Task: estimate the r²SCAN+U result for PuTl2O4 (C2/m, no. 12).
Answer: average volume per atom 19 Å3/atom

Task: estimate the HSE result for K2PtNpO6 (I4/mmm).
Answer: size of the largest magnetic moment inside any neptunium atomic sphere 0.88 μ_B, size of the largest magnetic moment inside any platinum atomic sphere 0.67 μ_B and size of the largest magnetic moment inside any oxygen atomic sphere 0.26 μ_B

Task: estimate the r²SCAN result for CuGePSe (R3m, no. 160).
Answer: small-sphere absorption in water over the 400–700 nm range 7.0 μm²/μm³ and small-sphere absorption in water over the 700–1350 nm range 5.1 μm²/μm³

Task: estimate the HSE result for CeCs2S2Br2 (I4/mmm, no. 139).
Answer: theoretical band gap 1.3 eV

Q: What does r²SCAN give for Cu4Ni15V (P4/mmm, no. 123)?
A: The closest Ni–Ni contact distance is 2.46 angstrom, the NN V–Ni separation is 2.46 angstrom and the NN Ni–Cu separation is 2.47 angstrom.

Task: estimate the r²SCAN result for ordered Hf0.25Ti0.75Mn (P4/mmm, no. 123).
Answer: total DOS at the Fermi energy calculated with SOC 1.15 per eV per atom and cohesive energy Ec including the spin-orbit interaction 4.19 eV/atom

Q: What does r²SCAN+rVV10 give for (NH3OH)2SiF6·2H2O (C2/c, no. 15)?
A: The ⟨q_Bader⟩(N) is -0.61 e, the ⟨q_Bader⟩(H) is 0.59 e, the ⟨q_Bader⟩(Si) is 3.41 e, the ⟨q_Bader⟩(O) is -1.01 e and the ⟨q_Bader⟩(F) is -0.86 e.

Task: estimate the r²SCAN result for AgIrCa3 (Fmmm, no. 69).
Answer: density of electronic states at εF 0.43 per eV per atom

Q: What does r²SCAN+rVV10 give for HgEuBr2 (R-3m, no. 166)?
A: The enthalpy of formation is -1.6 eV/atom.

Q: What does r²SCAN+U give for VP4O12 (P2_1, no. 4)?
A: The average volume per atom is 14 Å3/atom.

Task: estimate the r²SCAN result for copper germanide (Cu3Ge) (Imm2, no. 44).
Answer: closest Cu–Cu contact distance 2.54 angstrom and NN Cu–Ge separation 2.54 angstrom

Q: What does r²SCAN give for Eu2O2CN2 (P-3m1, no. 164)?
A: The imaginary part of the interband dielectric function at 3 eV is 0.38 and the imaginary part of the interband dielectric function at 5 eV is 1.8.

Task: estimate the HSE result for GeAs2O4 (P21/c).
Answer: theoretical band gap 4.0 eV

Task: estimate the r²SCAN+rVV10 result for Sr5Sb2OS (P4/mmm, no. 123).
Answer: B/G 1.49, longitudinal wave speed cL 4.45 km/s, transverse speed of sound 2.65 km/s, vm 2.93 km/s, Debye temperature θD 280 K and minimal lattice thermal conductivity (k_min) 0.56 W m⁻¹ K⁻¹

Task: estimate the r²SCAN+rVV10 result for Bi2AuCuEu2 (P3m1, no. 156).
Answer: average volume per atom 26 Å3/atom

Q: What does HSE give for SnZnBa2Te5 (Cmc2_1, no. 36)?
A: The theoretical band-gap energy (incl. SOC) is 0.00 eV.